PBE run on SnAl [No. 187] finished: density of states within about 0.2 eV of the Fermi level = 0.411 states/eV per atom
r2SCAN+D3(BJ)-ATM run on SnNb3S8 [No. 44] finished: formation energy = -1.0 eV per atom
PBEsol run on wurtzite GaP [P63mc], -0.75% biaxial strain in the (0001) plane finished: mean electron effective mass = 0.32 electron masses [measured: GaP (F-43m): electron mass 0.25 m_e (n-type, cyclotron mass, B along [100], pulsed-field cyclotron resonance)]
PBEsol0 run on Na6PBi [No. 187], ε_biax = +2.25% in the (0001) plane, all other strains zero finished: calculated band gap = 0.9 eV
PET-OMAD-S (machine-learned potential) run on chalcopyrite copper gallium selenide [No. 122], (001)-plane biaxial strain: -1.6% finished: lowest optical phonon at the zone centre (negative if imaginary) = 57.08 cm⁻¹
PBEsol run on SnPbGe2 [P-4m2] finished: volume = 30 Å³ per atom
r2SCAN+D4 run on ZnCd2S3 [No. 44], at a pressure of 6 GPa finished: static dielectric constant = 8
GW (G₀W₀@PBE) run on WSTe [No. 160] finished: calculated band gap = 0.8 eV
PBE run on AlFe2Ru4B2 [No. 123] finished: volume = 12 Å³ per atom
PBE run on CsRbF2 [P4/mmm] finished: bulk modulus = 23 GPa
PET-OMat-S (machine-learned potential) run on AgCo [No. 187] finished: shear modulus (Hill average) = 43.22 GPa, Young's modulus (Hill average) = 116.2 GPa, elastic constant C11 = 205.9 GPa, elastic constant C12 = 119.3 GPa, elastic constant C13 = 69.22 GPa, elastic constant C33 = 203.1 GPa
PBEsol run on InGaSb2 [P3m1] finished: density = 5.625 g/cm³, mean distance to the nearest neighbour = 2.699 Å, lattice constant a = 4.454 Å, lattice constant c = 7.356 Å, mean distance from the Sb site to its 4 nearest neighbours = 2.739 Å
rev-vdW-DF2 run on ordered Ba0.5Sr0.5HfO3 [No. 123], P4/mmm ordering, 67% unlike pairs finished: calculated band gap = 3.6 eV
GW (G₀W₀@PBE) run on sodium arsenide (Na3As) [No. 225], under uniaxial strain of -1% in the [110] direction finished: calculated band gap = 0.7 eV
SevenNet-l3i5 (machine-learned potential) run on Rh3Ru5 [No. 229] finished: lowest optical phonon at the zone centre (negative if imaginary) = -115.5 cm⁻¹
HSE06@PBE run on ordered Cs0.5Rb0.5I4 [No. 7], (001)-plane biaxial strain: -1% finished: calculated band gap = 2.6 eV